[r2SCAN] Al4HfC4 (P-3m1), Li interstitial defect (Li_i): binding energy of one added Li atom = 0.25 eV, voltage for one added Li atom = 0.25 V, volume that one added Li atom takes up = 4.0 Å³, change of the cell's net moment with one Li atom added = 0.00 μB
[HSE06, of the electrons alone, at long wavelengths] silver vanadium phosphorus oxide (C2/m): birefringence = 0.135, refractive index = 1.964
[r2SCAN] CuCoHf2Ge2 (Pmc21): largest atomic moment = 1.07 μB, magnetisation = 0.00 T, size of the spin polarisation at Fermi level = 0.00 %, lead of parallel spins over the best other order = -33 meV per magnetic atom
[r2SCAN+U] Mn16O31Se (Fmm2): energy of formation = -1.72 eV/atom
[r2SCAN+rVV10] (010)-oriented monoclinic gallium sesquisulfide surface: semilocal electron affinity = 3.88 eV, semilocal ionisation energy = 6.21 eV
[r2SCAN+rVV10] Pt17GeO36 (P-3m1), (0001) surface: surface energy = 0.26 J/m2
[r2SCAN] Au3Pd2Ca (P6/mmm): density = 11.95 g/cm³, energy above competing phases = 5 meV/atom, cohesive energy = 3.92 eV/atom, states at Fermi level = 0.26 per eV per atom
[r2SCANh] CaMg23Zn8S32 (P-42m): energy of formation = -1.51 eV/atom
[r2SCAN] AlNi2Si3 (P-4m2): density = 4.78 g/cm³, energy above competing phases = -20 meV/atom, cohesive energy = 4.96 eV/atom, states at Fermi level = 0.17 per eV per atom
[r2SCAN] (113)-oriented CuBaTe2 surface (P4/nmm): surface energy = 0.33 J/m2
[r2SCAN] Fe17Dy2C3 (R-3m): volume = 12.4 Å³/atom
[HSE06+D3] MgC2Se2O6F6 (R-3): volume = 14.4 Å³/atom